Computed values

tetragonal FeCoS2 (space group P-4m2, #115), in the MnCoS2 lattice by r2SCAN+rVV10 → average nearest-neighbor distance 2.157 angstrom, average of the 4 shortest interatomic distances from the Fe site 2.157 angstrom
CaTi2Pt3 (space group P4/mmm) by PBEsol → incompressibility 123 GPa
3R-AgAlO2, at 12 GPa by r2SCAN → incompressibility 228 GPa
monoclinic KNaLi2Be4Sb2P2 (space group Cm, #8) by PBEsol → mean interatomic distance between phosphorus and its 3 nearest neighbouring atoms 2.191 angstrom, mean interatomic distance between antimony and its 3 nearest neighbouring atoms 2.428 angstrom
WPtNi (space group P4/nmm) by PET-OMat-S (machine-learned potential) → second-order elastic constant C44 96.64 GPa, Voigt-Reuss-Hill Poisson ratio ν_VRH 0.332, longitudinal wave speed c_L in a polycrystal 4.529 km/s, transverse sound velocity v_t of the polycrystalline aggregate 2.272 km/s, Debye temperature Θ_D from the average sound velocity 313.2 K
MgSc3C (space group Pm-3m) by r2SCAN → formation energy per atom -0.43 eV atom⁻¹
orthorhombic ordered LaI2.5Br0.5 (space group Amm2, #38) by r2SCAN+D3(BJ) → harmonic mean of the directional hole effective masses 0.660 m_0, maximum phonon frequency at Γ (simulation cell) 156.8 cm⁻¹, enthalpy of mixing ΔH_mix from the Cmcm end members LaI3 and LaBr3 3.263 meV atom⁻¹
trigonal Cu3O (space group P-31m, #162) by MS-B86bl → mean density of states in a window of roughly ±0.4 eV centred on E_F 0.267 states/eV per atom